r2SCAN molecular dynamics gives one impact of a neutral 25 eV Ar atom on W(110) without adsorbates (incident along the normal, aimed at a point 0.1 Å from the highest W atom, on a line that passes 0.10 Å from W at the top and 1.48 Å from W 2.1 Å below the top, slab at 0 K, depths below the host's highest atom, negative above it) (remark: one trajectory, not a mean) an E_kin of the slab at 39.4 fs of 11.31 eV, an E_kin of the slab at 48 fs of 9.19 eV, an E_kin of the slab at 56.4 fs of 6.41 eV, an E_kin of the slab at 64.7 fs of 5.26 eV, an E_kin of the slab at 109.7 fs of 3.75 eV and an E_kin of the slab at 319.7 fs of 4.87 eV.
r2SCAN molecular dynamics predicts that one impact of a neutral 6.8 eV Xe atom on Pt(111) without adsorbates (incident at 30° from the normal, on a line that passes 1.75 Å from Pt at the top and 1.50 Å from Pt at the top, slab at 0 K, depths below the host's highest atom, negative above it) (remark: one trajectory, not a mean) has an E_kin of the slab at 1.3 fs of 0.00 eV, an E_kin of the slab at 24 fs of 0.00 eV, an E_kin of the slab at 44.4 fs of 0.00 eV, an E_kin of the slab at 64.9 fs of 0.00 eV, an E_kin of the slab at 86.4 fs of 0.09 eV and an E_kin of the slab at 96.3 fs of 0.37 eV.
r2SCAN molecular dynamics predicts that one impact of a neutral 50 eV Ar atom on Si(100)-(2×1):Br with one Br per dimer Si atom (incident along the normal, aimed at a point 0.1 Å from the highest atom, which is Br, on a line that passes 0.10 Å from Br 2.1 Å above the top and 0.70 Å from Si at the top, slab at 0 K, depths below the host's highest atom, negative above it) (remark: one trajectory, not a mean) has an E_kin of the slab at 0.8 fs of 0.00 eV, an E_kin of the slab at 5 fs of 0.00 eV, an E_kin of the slab at 9.2 fs of 0.00 eV, an E_kin of the slab at 13.5 fs of 0.08 eV, an E_kin of the slab at 19.5 fs of 8.85 eV and an E_kin of the slab at 33.1 fs of 35.44 eV.